Calculated properties

With HSEsol, we obtain for intermetallic Pt$_9$AuSn$_2$ (space group #123) (+2% equibiaxial strain in (001)) a calculated band gap of 0.00 eV.
With HSEsol, we obtain for Sr$_2$Cu$_2$Cr$_2$TeS$_5$ (space group #6) a calculated band gap of 1.26 eV.
With evGW0@r2SCAN, we obtain for SrGa$_2$As$_2$ (strontium gallium arsenide) (space group #194) a calculated band gap of 0.50 eV.
With HSE06, we obtain for MgZn$_6$S$_6$Se (space group #160) (+2% equibiaxial strain in (0001)) a calculated band gap of 2.77 eV.
With HSE06, we obtain for AuInGeSe$_2$S$_2$ (space group #5) (+1.6% strain along the [100] axis, no transverse cell relaxation) a calculated band gap of 1.74 eV.
Calculations on La$_5$TiSe$_4$ (lanthanum titanium selenide) (space group #87) with PBEsol+DMFT yield a calculated band gap of 0.00 eV.
With GW (G0W0 from r2SCAN), we obtain for Cd$_2$Hg$_2$ZnSe$_3$S$_2$ (space group #8) (-1% equibiaxial strain in (100)) a calculated band gap of 0.86 eV.
With DD-PBE0, we obtain for BaLuTe2H (space group P4/mmm) a calculated band gap of 1.51 eV.